First-principles data

compound	symmetry	case	theory	remark	result
N2Si2Ti3V	P-3m1	keeping the Ti3VAl2N2 lattice	HSE	-	N(E) within ~0.4 eV of EF 0.415 states/eV per atom
W3MoCu2Al10	P4/mmm	+1% biaxial strain in the (001) plane	r²SCAN	doubtful: the average over energy may be far from the value at the Fermi level itself, and can even change the other way	N(E) within ~0.4 eV of EF 0.128 states/eV per atom
LaCoGe	P4/nmm	spins alternating (001) planes	HISS	-	N(E) within ~0.4 eV of EF 0.367 states/eV per atom; max. atomic spin moment ms 1.861 Bohr magnetons
C5Ti2WZr2	R-3m	pressurized to 16 GPa	r²SCAN	-	N(E) within ~0.4 eV of EF 0.220 states/eV per atom
Cu2Ga4Pd2Y3	Cm	-	r²SCAN	-	N(E) within ~0.4 eV of EF 0.559 states/eV per atom
Al6AsGa2N4Sb3	Cm	uniaxially strained by +4.5% along [010], zero transverse strain	GGA-PBEsol	-	N(E) within ~0.4 eV of EF 0.207 states/eV per atom; uniaxial normal stress (compression negative) 4.357 GPa
Pt2SnSr5	I4/mcm	-	GGA-PBEsol	-	N(E) within ~0.4 eV of EF 0.548 states/eV per atom; GH 17.41 GPa; isotropic Young's modulus in the Voigt–Reuss–Hill (VRH) scheme 44.88 GPa; second-order elastic constant C11 56.24 GPa; second-order elastic constant C12 32.19 GPa; second-order elastic constant C13 24.70 GPa
Al7Nb2Ni2Ta	Cm	pressurized to 16 GPa	HSE	-	N(E) within ~0.4 eV of EF 0.346 states/eV per atom
C3NbSi2	P3m1	pressurized to 3 GPa	DFT-LDA	-	N(E) within ~0.4 eV of EF 0.237 states/eV per atom
Fe7Re4RhSi4	P-43m	-	GGA-PBEsol	-	N(E) within ~0.4 eV of EF 0.817 states/eV per atom; spin polarization near EF 44.23 %; max. atomic spin moment ms 1.439 Bohr magnetons
V10CuAu	C2/m	+1.5% shear strain between [010] and [100]	HSE	-	N(E) within ~0.4 eV of EF 0.662 states/eV per atom; strain energy 0.602 meV/atom; τ 0.987 GPa
As3Hf8Ni4P	Cm	(001)-plane biaxial strain: -0.75%	HSE	-	N(E) within ~0.4 eV of EF 0.420 states/eV per atom
In3Al2GaN5Sb	Cm	on the lattice of In3Al2GaN5As	GGA-PBEsol	doubtful	N(E) within ~0.4 eV of EF 0.191 states/eV per atom
Al2Cu3Zn	Imma	(001)-plane biaxial strain: -2.4%	WC	-	N(E) within ~0.4 eV of EF 0.180 states/eV per atom
HfS12Se4TaW6	Imm2	pressurized to 2 GPa	rev-vdW-DF2	-	N(E) within ~0.4 eV of EF 0.196 states/eV per atom
ZrTiN2	P2/m	-	r2SCAN+D3(BJ)-ATM	-	N(E) within ~0.4 eV of EF 0.427 states/eV per atom; total energy with respect to the C2-ordered phase 19.20 meV/atom
Ba3Pd8Pt	R-3m	-	GGA-PBEsol	-	N(E) within ~0.4 eV of EF 0.635 states/eV per atom; GH 35.76 GPa; isotropic Young's modulus in the Voigt–Reuss–Hill (VRH) scheme 96.62 GPa; second-order elastic constant C11 150.8 GPa; second-order elastic constant C12 88.54 GPa; second-order elastic constant C13 80.33 GPa
WGe2	Pnma	-	WC	-	N(E) within ~0.4 eV of EF 0.138 states/eV per atom
Co3Mn2Si	P6_3/mmc	keeping the Ti2Co3Si lattice	r²SCAN	-	N(E) within ~0.4 eV of EF 0.772 states/eV per atom; spin polarization near EF -50.38 %; GH 72.64 GPa; isotropic Young's modulus in the Voigt–Reuss–Hill (VRH) scheme 189.4 GPa; second-order elastic constant C11 272.3 GPa; second-order elastic constant C12 114.5 GPa
CoPd2	Cmcm	parallel magnetic moments	OFR2	-	N(E) within ~0.4 eV of EF 1.076 states/eV per atom; spin polarization near EF -65.44 %; max. atomic spin moment ms 2.066 Bohr magnetons
NbTa2W5	Cmmm	-	SOGGA	-	N(E) within ~0.4 eV of EF 0.521 states/eV per atom; total energy with respect to the I4/mmm-ordered phase 6.364 meV/atom
CoNi14Pt	Amm2	-	r2SCAN+rVV10	-	N(E) within ~0.4 eV of EF 1.118 states/eV per atom; spin polarization near EF -74.64 %; max. atomic spin moment ms 2.041 Bohr magnetons
Au3Cr	Pm-3m	parallel magnetic moments	GGA-PBEsol	-	N(E) within ~0.4 eV of EF 0.486 states/eV per atom; spin polarization near EF 16.22 %; max. atomic spin moment ms 3.682 Bohr magnetons
AsB3Ga5N7	P3m1	-	DFT-LDA	-	N(E) within ~0.4 eV of EF 0.094 states/eV per atom
N2V3Zn	P6_3/mmc	keeping the Ti3ZnN2 lattice	r²SCAN	-	N(E) within ~0.4 eV of EF 0.896 states/eV per atom
Ga6N3PAs2	P3m1	-	r²SCAN	-	N(E) within ~0.4 eV of EF 0.072 states/eV per atom
Ta2WMoSe8	P-6m2	+1.6% uniaxial strain along [11-20], other dimensions held	r2SCAN+D3(BJ)	-	N(E) within ~0.4 eV of EF 0.352 states/eV per atom; strain energy 2.849 meV/atom; uniaxial normal stress (compression negative) 2.725 GPa
Co6NbNi3Ti2	R3m	(11-20)-plane biaxial strain: -0.5%	HSE	doubtful: the average over energy may be far from the value at the Fermi level itself, and can even change the other way	N(E) within ~0.4 eV of EF 0.482 states/eV per atom
VPt2Al4	R-3m	+3% uniaxial strain along [1-100]	HISS	not the ground state	N(E) within ~0.4 eV of EF 0.273 states/eV per atom
Co2Ni5Rh4	P-1	-	GGA-PBEsol	-	N(E) within ~0.4 eV of EF 1.470 states/eV per atom; spin polarization near EF -20.58 %; max. atomic spin moment ms 1.775 Bohr magnetons
Co2PtW	I4/mmm	pressurized to 5 GPa	WC	-	N(E) within ~0.4 eV of EF 1.047 states/eV per atom; max. atomic spin moment ms 0.737 Bohr magnetons
P4SSc6Se	C2	-	r²SCAN	-	N(E) within ~0.4 eV of EF 0.301 states/eV per atom